DFT results

CdSiN2 (space group #8), on the lattice of MnSiN2 by DFT-PBEsol -> mean distance to the closest neighbouring atom 1.753 Å, average Cd-site bond length (4 nearest neighbors) 2.076 Å
CuBiS2 (space group #122), on the lattice of CuInS2 by DFT-PBE -> mean distance to the closest neighbouring atom 2.334 Å, average Bi-site bond length (4 nearest neighbors) 2.655 Å
Co3Ni2Si10 (space group #166), -4.5% biaxial strain in the (11-20) plane, other dimensions held by DFT (LDA) -> mean distance to the closest neighbouring atom 2.192 Å, minimum first-shell distance around Si 2.170 Å, longest Si bond length in the first coordination shell 2.596 Å
Pt3Cd3Sn2 (space group #6), +3% uniaxial strain along [001], other dimensions held by DFT-PBEsol -> mean distance to the closest neighbouring atom 2.720 Å, minimum first-shell distance around Sn 2.646 Å, longest Sn bond length in the first coordination shell 2.975 Å
Ca2GeO4 (space group P21/c), on the lattice of Ca2SiO4 by DFT-PBEsol -> mean distance to the closest neighbouring atom 1.895 Å, average Ge-site bond length (4 nearest neighbors) 1.754 Å
ScOH (space group #70), on the lattice of InOH by DFT-PBE -> mean distance to the closest neighbouring atom 2.074 Å, average Sc-site bond length (6 nearest neighbors) 2.132 Å
rocksalt NbC (space group #225), on the lattice of NbN by DFT-PBEsol -> mean distance to the closest neighbouring atom 2.186 Å, average C-site bond length (6 nearest neighbors) 2.186 Å
Sn2BiTaO6 (space group #123), on the lattice of Pb2BiTaO6 by DFT-PBEsol -> mean distance to the closest neighbouring atom 2.222 Å, average Sn-site bond length (12 nearest neighbors) 2.985 Å
GaAl2P3 (space group #156), on the lattice of InAl2P3 by DFT-PBEsol -> mean distance to the closest neighbouring atom 2.426 Å, average Ga-site bond length (4 nearest neighbors) 2.426 Å
Ti3Sn (space group Cmcm), +2% uniaxial strain along [010], other dimensions held by DFT-r2SCAN -> mean distance to the closest neighbouring atom 2.819 Å, minimum first-shell distance around Ti 2.768 Å, longest Ti bond length in the first coordination shell 3.120 Å
Fe2PCl, nanosheet by DFT-PBEsol -> mean distance to the closest neighbouring atom 2.293 Å, vertical height h between the lowest and highest atoms 3.149 Å, lattice parameter a 3.413 Å, average P-site bond length (4 nearest neighbors) 2.264 Å
ordered Ga0.5In1.5O3 (space group #146), on the lattice of ScIn3O6 by DFT-PBE -> mean distance to the closest neighbouring atom 2.109 Å, average Ga-site bond length (6 nearest neighbors) 2.090 Å
Cu2MnBr6, sheet, +0.75% biaxial strain in its plane by DFT-PBE -> mean distance to the closest neighbouring atom 2.375 Å, vertical height h between the lowest and highest atoms 2.975 Å, minimum first-shell distance around Br 2.357 Å, longest Br bond length in the first coordination shell 2.517 Å
Nb2RuAg (space group #123), on the lattice of Nb2RuCu by DFT-r2SCAN -> mean distance to the closest neighbouring atom 2.693 Å, average Ag-site bond length (12 nearest neighbors) 2.870 Å
Al4Te2SeS, nanosheet by DFT-PBE -> mean distance to the closest neighbouring atom 2.520 Å, vertical height h between the lowest and highest atoms 5.067 Å, lattice parameter a 3.904 Å, lattice constant b 6.750 Å, average Al-site bond length (4 nearest neighbors) 2.561 Å
Al6TeS2Se3, nanosheet by DFT-PBE -> mean distance to the closest neighbouring atom 2.433 Å, vertical height h between the lowest and highest atoms 5.155 Å, lattice parameter a 6.515 Å, average Al-site bond length (4 nearest neighbors) 2.493 Å
GeSc2S2Te2, nanosheet, -1% biaxial strain in its plane by DFT-PBEsol -> mean distance to the closest neighbouring atom 2.633 Å, vertical height h between the lowest and highest atoms 9.948 Å, minimum first-shell distance around Te 2.690 Å, longest Te bond length in the first coordination shell 3.140 Å
CrGaF5 (space group #71), +4.5% biaxial strain in the (010) plane, other dimensions held by DFT-PBEsol -> mean distance to the closest neighbouring atom 1.943 Å, minimum first-shell distance around Ga 1.887 Å, longest Ga bond length in the first coordination shell 1.988 Å
InAlPAs (space group #25), +3% shear strain between [100] and [001] by DFT-PBEsol -> mean distance to the closest neighbouring atom 2.445 Å, minimum first-shell distance around As 2.460 Å, longest As bond length in the first coordination shell 2.614 Å
KSn2PCl6 (space group P4/mmm), on the lattice of RbSn2PCl6 by DFT-PBEsol -> mean distance to the closest neighbouring atom 2.867 Å, average K-site bond length (12 nearest neighbors) 3.612 Å
MnNiP2S6, nanosheet, -2% uniaxial strain along a shortest lattice vector by DFT-PBE -> mean distance to the closest neighbouring atom 2.137 Å, vertical height h between the lowest and highest atoms 3.196 Å, minimum first-shell distance around Mn 2.567 Å, longest Mn bond length in the first coordination shell 2.597 Å, in-plane strain perpendicular to the loading direction 0.600 %
ordered HfSe1.5Te0.5, nanosheet, +1.6% biaxial strain in its plane by DFT-PBEsol -> mean distance to the closest neighbouring atom 2.693 Å, vertical height h between the lowest and highest atoms 3.354 Å, minimum first-shell distance around Se 2.647 Å, longest Se bond length in the first coordination shell 2.675 Å
Mg2HgSeTe2 (space group P3m1), on the lattice of Cd2HgSeTe2 by DFT-PBEsol -> mean distance to the closest neighbouring atom 2.737 Å, average Mg-site bond length (4 nearest neighbors) 2.757 Å
CaC6 (space group #221), on the lattice of CaB6 by DFT-r2SCAN -> mean distance to the closest neighbouring atom 1.535 Å, average C-site bond length (5 nearest neighbors) 1.869 Å